Formula & System & Functional & Remark & Length of the shortest oxygen–magnesium bond [Å] & Maximum bond distance r$_{max}$(O–Mg) [Å] & O(surface)-W(adsorbate) bond distance [Å] \\
\hline
clean MgO(100) & surface O atom (bonded to 5 Mg, and to W of the adsorbate; 0.3 Å above the adsorbate-free surface's top heavy atom) beside the adsorbed product of the step WF6 → WF5* + F*, 0.71 nm⁻² coverage & r2SCAN+rVV10 & the product may have lower forms & 2.14 & 2.37 & 2.24 \\